Relaxed structures from a DFT study of an adlayer of CH3O on Si/Ti-terminated Ti5Si3(0001)

They can include metastable forms and reference structures, such as a clean host or a free molecule. Learned potentials proposed many of the starting structures, and made any amorphous part.

A slab (C10H30O10Si36Ti54, net moment 1.2 μB), relaxed in rev-vdW-DF2 with the first 48 atoms held:
140
Lattice="12.894 0 0 -6.447 11.1665 0 0 0 25" pbc="T T F"
Si 6.447 0.807 6
Si 2.525 1.458 6
Si 10.369 1.458 6
Ti 0 1.858 6
Ti 4.838 2.793 6
Ti 8.056 2.793 6
Si 0 4.529 6
Si 3.922 5.18 6
Si 8.972 5.18 6
Ti 6.447 5.58 6
Ti -1.609 6.515 6
Ti 1.609 6.515 6
Si 6.447 8.251 6
Si -2.525 8.902 6
Si 2.525 8.902 6
Ti 0 9.303 6
Ti -4.838 10.237 6
Ti 4.838 10.237 6
Ti 4.298 0 7.276
Ti 8.596 0 7.276
Ti -2.149 3.722 7.276
Ti 2.149 3.722 7.276
Ti -4.298 7.444 7.276
Ti 4.298 7.444 7.276
Ti 1.609 0.929 8.552
Ti 11.285 0.929 8.552
Ti 6.447 1.864 8.552
Si 3.922 2.264 8.552
Si 8.972 2.264 8.552
Si 0 2.915 8.552
Ti 4.838 4.651 8.552
Ti 8.056 4.651 8.552
Ti 0 5.586 8.552
Si -2.525 5.987 8.552
Si 2.525 5.987 8.552
Si 6.447 6.637 8.552
Ti -1.609 8.373 8.552
Ti 1.609 8.373 8.552
Ti 6.447 9.308 8.552
Si -3.922 9.709 8.552
Si 3.922 9.709 8.552
Si 0 10.36 8.552
Ti 4.298 0 9.829
Ti 8.596 0 9.829
Ti -2.149 3.722 9.829
Ti 2.149 3.722 9.829
Ti -4.298 7.444 9.829
Ti 4.298 7.444 9.829
Ti -0.005 1.811 11.007
Ti 8.013 2.806 11.021
Ti 6.436 5.537 11.021
Ti 1.56 6.525 11.042
Ti -0.016 9.255 11.042
Ti -4.881 10.257 11.007
Ti 4.864 10.253 11.05
Si 2.544 1.469 11.077
Ti 4.853 2.802 11.109
Si 8.984 5.187 11.074
Ti -1.606 6.517 11.1
Si 2.539 8.911 11.131
Si 6.44 0.756 11.196
Si 10.325 1.474 11.199
Si -0.008 4.479 11.214
Si 3.874 5.2 11.196
Si 6.439 8.206 11.199
Si -2.572 8.921 11.214
Ti 4.261 0.045 12.494
Ti 2.169 3.668 12.494
Ti 10.683 3.752 12.482
Ti 8.59 7.376 12.482
Ti 4.245 7.475 12.481
Ti 2.149 11.105 12.481
Si 8.962 2.215 13.432
Si -0.034 2.921 13.399
Si 6.399 6.653 13.432
Si -3.934 9.676 13.399
Ti 1.512 0.874 13.46
Ti 7.954 4.593 13.46
Si 2.499 5.972 13.454
Si 3.963 9.732 13.492
Si -0.026 10.344 13.455
Si 3.881 2.241 13.644
Si -2.6 5.944 13.614
Ti 11.278 0.933 13.934
Ti -0.026 5.559 13.937
Ti -1.645 8.364 13.937
Ti 6.447 9.299 13.935
Ti 6.423 1.837 13.97
Ti 4.804 4.644 13.97
Ti 1.606 8.372 13.969
O 0.129 0.074 14.698
O 6.581 3.798 14.704
O -0.025 7.429 14.884
O -0.008 4.832 15.59
O -2.267 8.741 15.59
O 2.208 8.721 15.63
O 10.784 1.194 15.674
O 6.393 1.317 15.714
O 4.338 4.879 15.713
O 6.424 8.742 15.676
H 1.7 0.98 15.761
H 8.16 4.71 15.751
C 0.741 0.427 15.947
C 7.202 4.157 15.947
H 2.45 5.415 16.343
C -0.054 7.413 16.336
H -0.542 10.581 16.341
H 8.836 1.147 16.355
H 5.405 7.08 16.354
H 3.861 9.676 16.406
H 0.06 1.083 16.501
H -0.942 3.247 16.496
H 7.435 3.243 16.505
H 6.526 4.817 16.504
H -4.112 8.723 16.487
H -5.478 10.675 16.501
C 9.836 1.512 16.649
C 6.011 0.443 16.731
C -0.129 3.971 16.672
C 3.393 4.989 16.732
H -0.961 6.888 16.661
H 0.839 6.892 16.7
C 6.221 7.763 16.651
H -0.06 8.446 16.7
C -3.077 9.057 16.672
C 2.944 9.149 16.731
H 9.777 2.609 16.786
H 0.813 3.412 16.825
H 7.14 7.164 16.791
H -3.085 10.151 16.84
H 5.041 0.758 17.159
H 3.177 3.992 17.159
H 2.339 9.838 17.349
H 3.234 8.284 17.355
H 6.763 0.444 17.543
H 3.773 5.638 17.543
H 10.118 1.057 17.618
H -0.346 4.543 17.595
H 5.964 8.236 17.618
H -2.698 8.569 17.591

A slab (C12H36O12Si36Ti54, net moment 1.1 μB), relaxed in rev-vdW-DF2 with the first 48 atoms held:
150
Lattice="12.894 0 0 -6.447 11.1665 0 0 0 25" pbc="T T F"
Si 6.447 0.807 6
Si 2.525 1.458 6
Si 10.369 1.458 6
Ti 0 1.858 6
Ti 4.838 2.793 6
Ti 8.056 2.793 6
Si 0 4.529 6
Si 3.922 5.18 6
Si 8.972 5.18 6
Ti 6.447 5.58 6
Ti -1.609 6.515 6
Ti 1.609 6.515 6
Si 6.447 8.251 6
Si -2.525 8.902 6
Si 2.525 8.902 6
Ti 0 9.303 6
Ti -4.838 10.237 6
Ti 4.838 10.237 6
Ti 4.298 0 7.276
Ti 8.596 0 7.276
Ti -2.149 3.722 7.276
Ti 2.149 3.722 7.276
Ti -4.298 7.444 7.276
Ti 4.298 7.444 7.276
Ti 1.609 0.929 8.552
Ti 11.285 0.929 8.552
Ti 6.447 1.864 8.552
Si 3.922 2.264 8.552
Si 8.972 2.264 8.552
Si 0 2.915 8.552
Ti 4.838 4.651 8.552
Ti 8.056 4.651 8.552
Ti 0 5.586 8.552
Si -2.525 5.987 8.552
Si 2.525 5.987 8.552
Si 6.447 6.637 8.552
Ti -1.609 8.373 8.552
Ti 1.609 8.373 8.552
Ti 6.447 9.308 8.552
Si -3.922 9.709 8.552
Si 3.922 9.709 8.552
Si 0 10.36 8.552
Ti 4.298 0 9.829
Ti 8.596 0 9.829
Ti -2.149 3.722 9.829
Ti 2.149 3.722 9.829
Ti -4.298 7.444 9.829
Ti 4.298 7.444 9.829
Ti 0 1.814 11.036
Ti 4.876 2.815 11.036
Ti 8.018 2.815 11.036
Ti 6.447 5.536 11.036
Ti -1.571 6.537 11.036
Ti 1.571 6.537 11.036
Ti 0 9.258 11.036
Ti -4.875 10.259 11.036
Ti 4.876 10.259 11.036
Si 6.447 0.765 11.178
Si 2.561 1.479 11.177
Si 10.333 1.478 11.178
Si 0 4.487 11.178
Si 3.886 5.201 11.178
Si 9.008 5.201 11.178
Si 6.447 8.21 11.177
Si -2.561 8.923 11.178
Si 2.561 8.923 11.178
Ti 4.298 0.001 12.483
Ti 8.595 -0.001 12.483
Ti -2.149 3.722 12.482
Ti 2.149 3.722 12.482
Ti -4.298 7.444 12.483
Ti 4.299 7.445 12.483
Si 3.942 2.276 13.444
Si 8.952 2.275 13.443
Si 0 2.892 13.443
Si -2.505 5.998 13.443
Si 2.506 5.998 13.442
Si 6.447 6.614 13.445
Si -3.942 9.721 13.444
Si 3.942 9.72 13.444
Si 0 10.336 13.444
Ti 1.627 0.941 13.961
Ti 11.268 0.938 13.959
Ti 6.447 1.843 13.962
Ti 4.822 4.66 13.959
Ti 8.075 4.66 13.961
Ti 0 5.565 13.959
Ti -1.625 8.382 13.958
Ti 1.627 8.383 13.96
Ti 6.447 9.288 13.96
O 0.001 0 14.907
O 6.448 3.721 14.908
O 0.001 7.443 14.906
O 6.445 1.132 15.631
O 2.24 1.301 15.629
O 10.65 1.29 15.626
O -0.003 4.853 15.626
O 4.205 5.015 15.626
O 8.693 5.012 15.629
O 6.449 8.577 15.628
O -2.239 8.739 15.626
O 2.243 8.738 15.629
C 0 -0.001 16.362
C 6.447 3.724 16.362
C 0 7.442 16.361
H 4.111 1.406 16.477
H 2.36 5.07 16.531
H -3.215 6.582 16.518
H 7.325 6.945 16.521
H 4.099 8.816 16.51
H -3.224 10.31 16.513
H 0.828 10.617 16.473
C 6.466 0.179 16.646
H 8.827 1.296 16.577
C 3.078 1.757 16.644
C 9.823 1.765 16.641
H 9.688 2.855 16.55
H -0.895 3.247 16.55
H 0.886 3.256 16.571
C -0.009 3.897 16.639
H -2.398 5.003 16.619
C 3.376 5.486 16.64
C 9.512 5.5 16.644
H 3.296 6.585 16.595
H 5.547 7.014 16.616
C 6.465 7.625 16.643
H -4.038 8.729 16.623
C -3.055 9.228 16.642
C 3.075 9.201 16.646
H 3.123 10.302 16.634
H 0.004 1.036 16.713
H 3.096 2.86 16.665
H 5.546 3.21 16.713
H 7.343 3.203 16.715
H 6.449 4.762 16.711
H -0.895 6.916 16.71
H 0.902 6.929 16.712
H -0.008 8.479 16.712
H -5.55 10.644 16.712
H 5.547 10.65 16.712
H -0.935 10.793 16.677
H 6.623 0.67 17.627
H 2.724 1.388 17.627
H 10.265 1.538 17.631
H -0.022 4.392 17.631
H 3.781 5.196 17.63
H 9.045 5.319 17.633
H 6.535 8.121 17.632
H 2.692 8.871 17.632
H -2.584 9.05 17.63

A slab (C12H36O12Si36Ti54, net moment 1.1 μB), relaxed in rev-vdW-DF2 with the first 48 atoms held:
150
Lattice="12.894 0 0 -6.447 11.1665 0 0 0 25" pbc="T T F"
Si 6.447 0.807 6
Si 2.525 1.458 6
Si 10.369 1.458 6
Ti 0 1.858 6
Ti 4.838 2.793 6
Ti 8.056 2.793 6
Si 0 4.529 6
Si 3.922 5.18 6
Si 8.972 5.18 6
Ti 6.447 5.58 6
Ti -1.609 6.515 6
Ti 1.609 6.515 6
Si 6.447 8.251 6
Si -2.525 8.902 6
Si 2.525 8.902 6
Ti 0 9.303 6
Ti -4.838 10.237 6
Ti 4.838 10.237 6
Ti 4.298 0 7.276
Ti 8.596 0 7.276
Ti -2.149 3.722 7.276
Ti 2.149 3.722 7.276
Ti -4.298 7.444 7.276
Ti 4.298 7.444 7.276
Ti 1.609 0.929 8.552
Ti 11.285 0.929 8.552
Ti 6.447 1.864 8.552
Si 3.922 2.264 8.552
Si 8.972 2.264 8.552
Si 0 2.915 8.552
Ti 4.838 4.651 8.552
Ti 8.056 4.651 8.552
Ti 0 5.586 8.552
Si -2.525 5.987 8.552
Si 2.525 5.987 8.552
Si 6.447 6.637 8.552
Ti -1.609 8.373 8.552
Ti 1.609 8.373 8.552
Ti 6.447 9.308 8.552
Si -3.922 9.709 8.552
Si 3.922 9.709 8.552
Si 0 10.36 8.552
Ti 4.298 0 9.829
Ti 8.596 0 9.829
Ti -2.149 3.722 9.829
Ti 2.149 3.722 9.829
Ti -4.298 7.444 9.829
Ti 4.298 7.444 9.829
Ti 0 1.814 11.036
Ti 4.876 2.815 11.036
Ti 8.018 2.815 11.035
Ti 6.447 5.536 11.037
Ti -1.571 6.537 11.036
Ti 1.571 6.537 11.036
Ti 0 9.259 11.036
Ti -4.876 10.259 11.036
Ti 4.876 10.259 11.036
Si 6.447 0.765 11.178
Si 2.561 1.478 11.178
Si 10.332 1.479 11.178
Si 0 4.488 11.178
Si 3.886 5.201 11.178
Si 9.008 5.201 11.178
Si 6.447 8.21 11.177
Si -2.562 8.923 11.178
Si 2.561 8.923 11.178
Ti 4.298 0 12.483
Ti 8.595 -0.001 12.482
Ti -2.148 3.722 12.482
Ti 2.148 3.721 12.483
Ti 4.299 7.444 12.483
Ti 8.595 7.443 12.483
Si 3.942 2.276 13.444
Si 8.952 2.276 13.442
Si 0 2.892 13.444
Si -2.506 5.998 13.443
Si 2.506 5.998 13.443
Si 6.447 6.614 13.445
Si -3.942 9.72 13.443
Si 3.941 9.72 13.443
Si -0.001 10.336 13.444
Ti 1.628 0.939 13.963
Ti 11.265 0.939 13.96
Ti 6.447 1.848 13.957
Ti 4.819 4.661 13.961
Ti 8.076 4.661 13.963
Ti -0.001 5.57 13.956
Ti -1.629 8.383 13.961
Ti 1.628 8.383 13.961
Ti 6.446 9.292 13.956
O -0.001 0.002 14.907
O 6.448 3.724 14.908
O 0 7.446 14.907
O 6.445 1.138 15.623
O 2.246 1.287 15.633
O 10.645 1.288 15.629
O -0.003 4.861 15.622
O 4.201 5.011 15.63
O 8.696 5.01 15.632
O 6.446 8.583 15.623
O -2.249 8.73 15.631
O 2.245 8.734 15.63
C 12.891 -0.001 16.362
H 3.363 2.818 16.43
C 6.447 3.721 16.362
H -3.094 6.548 16.432
C 0.001 7.443 16.361
H -3.36 10.263 16.432
H 9.573 2.835 16.457
H -0.892 3.252 16.541
H 3.114 6.549 16.452
H 7.329 6.968 16.536
H 3.318 10.28 16.458
H -0.888 10.683 16.522
C 6.431 0.181 16.633
C 9.829 1.778 16.645
H 0.889 3.265 16.561
C -0.007 3.904 16.632
C 3.386 5.499 16.649
C 9.506 5.507 16.649
H 5.549 6.993 16.568
C 6.45 7.626 16.632
C -3.062 9.223 16.648
C 3.057 9.225 16.649
H 0.891 10.722 16.584
H -0.002 1.036 16.714
H 8.887 1.206 16.696
C 3.055 1.782 16.653
H 5.551 3.199 16.712
H 7.346 3.203 16.713
H 6.445 4.758 16.715
H -2.468 4.906 16.741
H 2.454 4.913 16.715
H -0.896 6.923 16.712
H 0.899 6.923 16.711
H 0.001 8.48 16.714
H -3.98 8.618 16.739
H 3.996 8.649 16.709
H -5.554 10.644 16.714
H 5.545 10.647 16.71
H 3.966 1.17 16.756
H 6.388 0.673 17.625
H 10.345 1.698 17.622
H 2.508 1.765 17.616
H -0.021 4.395 17.625
H 3.913 5.436 17.622
H 8.967 5.476 17.617
H 6.474 8.117 17.625
H -2.524 9.194 17.616
H 2.534 9.151 17.623

A slab (C12H36O12Si36Ti54, net moment 1.2 μB), relaxed in rev-vdW-DF2 with the first 48 atoms held:
150
Lattice="12.894 0 0 -6.447 11.1665 0 0 0 25" pbc="T T F"
Si 6.447 0.807 6
Si 2.525 1.458 6
Si 10.369 1.458 6
Ti 0 1.858 6
Ti 4.838 2.793 6
Ti 8.056 2.793 6
Si 0 4.529 6
Si 3.922 5.18 6
Si 8.972 5.18 6
Ti 6.447 5.58 6
Ti -1.609 6.515 6
Ti 1.609 6.515 6
Si 6.447 8.251 6
Si -2.525 8.902 6
Si 2.525 8.902 6
Ti 0 9.303 6
Ti -4.838 10.237 6
Ti 4.838 10.237 6
Ti 4.298 0 7.276
Ti 8.596 0 7.276
Ti -2.149 3.722 7.276
Ti 2.149 3.722 7.276
Ti -4.298 7.444 7.276
Ti 4.298 7.444 7.276
Ti 1.609 0.929 8.552
Ti 11.285 0.929 8.552
Ti 6.447 1.864 8.552
Si 3.922 2.264 8.552
Si 8.972 2.264 8.552
Si 0 2.915 8.552
Ti 4.838 4.651 8.552
Ti 8.056 4.651 8.552
Ti 0 5.586 8.552
Si -2.525 5.987 8.552
Si 2.525 5.987 8.552
Si 6.447 6.637 8.552
Ti -1.609 8.373 8.552
Ti 1.609 8.373 8.552
Ti 6.447 9.308 8.552
Si -3.922 9.709 8.552
Si 3.922 9.709 8.552
Si 0 10.36 8.552
Ti 4.298 0 9.829
Ti 8.596 0 9.829
Ti -2.149 3.722 9.829
Ti 2.149 3.722 9.829
Ti -4.298 7.444 9.829
Ti 4.298 7.444 9.829
Ti 0.001 1.814 11.039
Ti 4.878 2.823 11.037
Ti 8.019 2.822 11.046
Ti 6.447 5.537 11.036
Ti -1.577 6.538 11.027
Ti 1.579 6.538 11.026
Ti -0.001 9.266 11.045
Ti -4.872 10.273 11.024
Ti 4.874 10.273 11.017
Si 6.448 8.253 11.081
Si 6.447 0.774 11.152
Si 2.563 1.484 11.175
Si 10.332 1.486 11.176
Si 0.001 4.494 11.168
Si 3.889 5.205 11.194
Si 9.004 5.206 11.201
Si -2.573 8.924 11.223
Si 2.569 8.926 11.219
Ti 4.319 0.032 12.482
Ti 8.574 0.036 12.478
Ti -2.131 3.726 12.485
Ti 2.139 3.721 12.481
Ti 4.395 7.434 12.468
Ti 8.494 7.431 12.481
Si -2.523 6.018 13.417
Si 2.533 6.009 13.414
Si -3.902 9.703 13.408
Si 3.902 9.712 13.387
Si 3.941 2.296 13.453
Si 8.97 2.294 13.465
Si 0.001 2.869 13.461
Si -0.002 10.342 13.458
Ti 6.444 9.356 13.612
Ti 1.62 0.927 13.927
Ti 11.29 0.926 13.944
Ti 0.017 5.57 13.926
Si 6.42 6.769 13.856
Ti 1.624 8.377 13.914
Ti 6.465 1.855 13.958
Ti 4.814 4.692 13.989
Ti 8.082 4.689 13.986
Ti -1.623 8.389 13.958
O 6.461 11.025 14.822
O 6.451 3.73 14.918
O 0.009 7.439 14.88
O 6.339 7.91 15.283
O 2.189 1.243 15.628
O 6.545 1.162 15.628
O 0.11 4.862 15.591
O 2.256 8.714 15.581
O -2.197 8.77 15.638
O 10.784 1.272 15.652
O 8.736 4.96 15.654
O 4.262 5.09 15.661
H 8.308 7.803 15.971
C 0.019 7.426 16.332
C 7.279 7.705 16.349
C 6.48 10.865 16.257
H 9.21 2.341 16.43
H 3.222 2.833 16.432
H 0.184 2.959 16.371
C 6.446 3.719 16.369
H -2.229 4.906 16.351
H 3.299 10.272 16.418
H 0.189 10.416 16.362
H 4.053 1.255 16.5
H 2.864 6.349 16.482
H 4.108 8.676 16.467
H -3.428 10.185 16.472
H -5.467 10.394 16.542
C 3.069 1.75 16.583
C 9.671 5.293 16.63
C 3.133 9.189 16.551
H 5.629 10.241 16.556
C 6.806 0.294 16.678
H -0.039 0.682 16.734
C 10.164 1.875 16.739
H 5.548 3.195 16.717
H 7.344 3.203 16.723
C 0.382 4.009 16.655
H 6.443 4.752 16.733
H -3.143 6.391 16.733
H -0.882 6.915 16.687
H 0.913 6.895 16.675
H 0.039 8.458 16.697
C 3.774 5.788 16.759
H 7.147 6.694 16.764
C -2.671 9.435 16.763
H 7.854 0.383 17.008
H 1.44 4.091 16.953
H 4.527 6.51 17.124
H 7.094 8.443 17.141
H 10.81 2.66 17.169
H -1.85 9.956 17.285
H 6.15 0.525 17.541
H 9.96 1.129 17.532
H -0.246 4.274 17.529
H -3.126 8.723 17.477
H 2.666 1.581 17.601
H 9.371 4.867 17.607
H 3.533 5.089 17.584
H 2.719 9.007 17.563

A slab (C12H36O12Si36Ti54, net moment 1.2 μB), relaxed in rev-vdW-DF2 with the first 48 atoms held:
150
Lattice="12.894 0 0 -6.447 11.1665 0 0 0 25" pbc="T T F"
Si 6.447 0.807 6
Si 2.525 1.458 6
Si 10.369 1.458 6
Ti 0 1.858 6
Ti 4.838 2.793 6
Ti 8.056 2.793 6
Si 0 4.529 6
Si 3.922 5.18 6
Si 8.972 5.18 6
Ti 6.447 5.58 6
Ti -1.609 6.515 6
Ti 1.609 6.515 6
Si 6.447 8.251 6
Si -2.525 8.902 6
Si 2.525 8.902 6
Ti 0 9.303 6
Ti -4.838 10.237 6
Ti 4.838 10.237 6
Ti 4.298 0 7.276
Ti 8.596 0 7.276
Ti -2.149 3.722 7.276
Ti 2.149 3.722 7.276
Ti -4.298 7.444 7.276
Ti 4.298 7.444 7.276
Ti 1.609 0.929 8.552
Ti 11.285 0.929 8.552
Ti 6.447 1.864 8.552
Si 3.922 2.264 8.552
Si 8.972 2.264 8.552
Si 0 2.915 8.552
Ti 4.838 4.651 8.552
Ti 8.056 4.651 8.552
Ti 0 5.586 8.552
Si -2.525 5.987 8.552
Si 2.525 5.987 8.552
Si 6.447 6.637 8.552
Ti -1.609 8.373 8.552
Ti 1.609 8.373 8.552
Ti 6.447 9.308 8.552
Si -3.922 9.709 8.552
Si 3.922 9.709 8.552
Si 0 10.36 8.552
Ti 4.298 0 9.829
Ti 8.596 0 9.829
Ti -2.149 3.722 9.829
Ti 2.149 3.722 9.829
Ti -4.298 7.444 9.829
Ti 4.298 7.444 9.829
Ti -0.006 1.81 11.037
Ti 4.869 2.813 11.045
Ti 8.022 2.809 11.026
Ti 6.443 5.542 11.028
Ti -1.57 6.537 11.038
Ti 1.562 6.527 11.025
Ti -0.012 9.254 11.017
Ti -4.881 10.255 11.046
Ti 4.875 10.259 11.036
Si 2.525 8.901 11.082
Si 6.448 0.757 11.219
Si 2.553 1.475 11.152
Si 10.331 1.474 11.194
Si -0.003 4.484 11.175
Si 3.879 5.211 11.223
Si 9.003 5.197 11.168
Si 6.441 8.21 11.201
Si -2.568 8.92 11.176
Ti 4.257 0.003 12.478
Ti -2.153 3.732 12.481
Ti 2.133 3.689 12.483
Ti 8.601 7.428 12.485
Ti 4.26 7.539 12.481
Ti 2.206 11.09 12.468
Si 8.958 2.247 13.414
Si 2.54 5.973 13.409
Si 6.421 6.622 13.418
Si -0.012 10.377 13.388
Si 3.938 2.277 13.458
Si -0.017 2.885 13.454
Si -2.483 6.01 13.459
Si -3.948 9.697 13.464
Ti 1.568 8.354 13.612
Ti 6.453 1.852 13.914
Ti 8.079 4.647 13.924
Ti 0.009 5.581 13.927
Ti -1.604 8.373 13.945
Si 3.797 9.669 13.854
Ti 1.627 0.92 13.957
Ti 11.239 0.933 13.99
Ti 4.818 4.657 13.96
Ti 6.429 9.269 13.986
O 0.13 7.506 14.822
O 6.458 3.72 14.881
O 6.443 11.162 14.918
O 2.768 9.171 15.281
O 6.481 1.137 15.582
O 2.268 1.197 15.627
O 0.024 4.931 15.628
O 8.741 4.924 15.588
O 4.204 4.966 15.641
O 10.621 1.218 15.662
O -2.154 8.643 15.653
O 6.524 8.57 15.654
H 3.852 7.525 15.971
C 6.478 3.719 16.333
C 0.28 7.571 16.257
C 3.417 8.464 16.348
C 0.003 0.006 16.369
H 3.957 2.11 16.35
H -0.812 3.234 16.442
H -2.508 5.89 16.363
H 7.539 6.932 16.357
H -3.853 9.509 16.421
H -0.778 10.617 16.425
H 8.828 1.804 16.47
H 0.97 3.318 16.488
H 2.377 5.35 16.493
H 1.161 6.987 16.541
H 1.008 10.727 16.465
C 6.52 0.142 16.553
C 0.046 3.916 16.583
C 9.623 5.139 16.642
C 6.705 7.598 16.633
H 0.394 8.621 16.555
H 0.011 1.045 16.717
C 3.15 1.426 16.673
H 5.596 3.184 16.7
H 7.386 3.214 16.675
H 6.467 4.756 16.687
H 5.797 6.977 16.738
H -0.607 7.141 16.735
C -2.983 8.904 16.737
H -5.55 10.65 16.724
H 5.552 10.661 16.733
C 9.776 1.318 16.76
C 3.405 5.059 16.774
H 4.222 9.087 16.765
H 10.142 4.203 16.905
H 3.616 0.484 17.006
H 2.684 8.252 17.139
H 9.542 0.314 17.16
H -3.356 7.963 17.176
H 3.358 4.091 17.302
H 2.618 1.873 17.536
H 9.073 5.495 17.535
H 3.81 5.809 17.48
H -2.431 9.453 17.524
H 6.472 0.592 17.565
H 10.256 1.909 17.564
H -0.001 4.349 17.602
H 6.923 8.075 17.609

A slab (C13H39O13Si36Ti54, net moment 1.1 μB), relaxed in rev-vdW-DF2 with the first 48 atoms held:
155
Lattice="12.894 0 0 -6.447 11.1665 0 0 0 25" pbc="T T F"
Si 6.447 0.807 6
Si 2.525 1.458 6
Si 10.369 1.458 6
Ti 0 1.858 6
Ti 4.838 2.793 6
Ti 8.056 2.793 6
Si 0 4.529 6
Si 3.922 5.18 6
Si 8.972 5.18 6
Ti 6.447 5.58 6
Ti -1.609 6.515 6
Ti 1.609 6.515 6
Si 6.447 8.251 6
Si -2.525 8.902 6
Si 2.525 8.902 6
Ti 0 9.303 6
Ti -4.838 10.237 6
Ti 4.838 10.237 6
Ti 4.298 0 7.276
Ti 8.596 0 7.276
Ti -2.149 3.722 7.276
Ti 2.149 3.722 7.276
Ti -4.298 7.444 7.276
Ti 4.298 7.444 7.276
Ti 1.609 0.929 8.552
Ti 11.285 0.929 8.552
Ti 6.447 1.864 8.552
Si 3.922 2.264 8.552
Si 8.972 2.264 8.552
Si 0 2.915 8.552
Ti 4.838 4.651 8.552
Ti 8.056 4.651 8.552
Ti 0 5.586 8.552
Si -2.525 5.987 8.552
Si 2.525 5.987 8.552
Si 6.447 6.637 8.552
Ti -1.609 8.373 8.552
Ti 1.609 8.373 8.552
Ti 6.447 9.308 8.552
Si -3.922 9.709 8.552
Si 3.922 9.709 8.552
Si 0 10.36 8.552
Ti 4.298 0 9.829
Ti 8.596 0 9.829
Ti -2.149 3.722 9.829
Ti 2.149 3.722 9.829
Ti -4.298 7.444 9.829
Ti 4.298 7.444 9.829
Ti 4.866 2.812 11.031
Ti 7.997 2.828 11
Ti 6.468 5.55 11.049
Ti -1.57 6.546 11.026
Ti 1.586 6.53 11.03
Ti 0.001 9.255 11.04
Ti -4.872 10.274 11.025
Ti 4.871 10.267 10.998
Ti -0.045 1.812 11.108
Si 3.905 5.206 11.143
Si 6.458 8.238 11.128
Si 6.432 0.769 11.152
Si 2.543 1.491 11.184
Si 10.301 1.481 11.176
Si -0.007 4.506 11.171
Si 9.036 5.196 11.22
Si -2.566 8.928 11.188
Si 2.569 8.915 11.189
Ti 4.372 7.423 12.439
Ti 4.29 0.017 12.475
Ti 2.195 3.783 12.481
Ti 8.567 7.449 12.477
Ti 2.11 11.153 12.463
Ti 10.78 3.653 12.582
Si 3.946 2.321 13.45
Si 8.832 2.288 13.368
Si -2.505 5.991 13.423
Si 2.581 6.054 13.436
Si 3.914 9.649 13.36
Si -3.945 9.712 13.438
Si -0.027 10.347 13.446
Si 0.152 2.894 13.476
Si 6.454 6.606 13.5
Ti 0.102 5.723 13.766
Ti 11.074 0.811 13.919
Ti 6.396 1.851 13.927
Ti 1.627 8.397 13.902
Ti 6.434 9.397 13.859
Ti 1.726 0.891 13.957
Ti 8.074 4.693 14.01
Ti -1.674 8.392 13.965
Ti 4.836 4.692 14.086
O -1.302 2.81 14.521
O -0.056 0.171 14.844
O 6.466 3.701 14.941
O -0.005 7.502 14.852
O 0.374 4.958 15.406
O 10.267 0.659 15.542
O 2.338 1.146 15.645
O 6.309 1.14 15.596
O 2.327 8.618 15.572
O 6.49 8.76 15.553
O 8.65 5.068 15.698
O -2.29 8.642 15.654
H 10.011 3.118 15.777
C -1.801 3.268 15.805
O 4.287 5.056 15.788
H 2.134 4.031 15.893
H -1.561 4.325 15.917
H 4.071 7.685 16.104
C -0.05 0.141 16.297
C 1.111 4.165 16.279
H 7.752 7.341 16.298
C 0.023 7.427 16.3
H -1.454 10.902 16.273
H 0.662 3.163 16.379
C 6.513 3.651 16.385
C 3.406 8.491 16.447
H 2.206 10.885 16.38
C 5.966 0.175 16.532
C 9.304 0.593 16.537
H 8.667 1.495 16.523
H 6.02 6.988 16.48
C 6.774 7.795 16.508
H 3.994 9.421 16.48
H 0.265 10.526 16.549
H 3.84 2.175 16.588
H -1.355 2.665 16.605
H -0.837 6.837 16.64
H 0.956 6.95 16.613
H -3.813 9.676 16.566
H -5.602 10.784 16.645
H -0.035 1.173 16.672
H 7.413 3.108 16.698
H -0.032 8.444 16.705
H 5.5 10.793 16.651
C 2.958 1.548 16.817
H 5.628 3.123 16.754
H 6.539 4.673 16.774
C -2.981 8.988 16.806
H -2.844 5.999 16.881
C 9.165 5.339 16.955
C 3.976 5.262 17.128
H 3.064 5.872 17.23
H 1.141 4.629 17.284
H -3.397 8.094 17.299
H 3.291 0.676 17.405
H 9.784 0.514 17.533
H 5.913 0.623 17.546
H 2.264 2.133 17.451
H 9.468 4.409 17.474
H 6.782 8.244 17.522
H 3.042 8.264 17.469
H -2.308 9.483 17.533
H 3.806 4.301 17.648
H 8.413 5.837 17.596
H 4.794 5.789 17.654
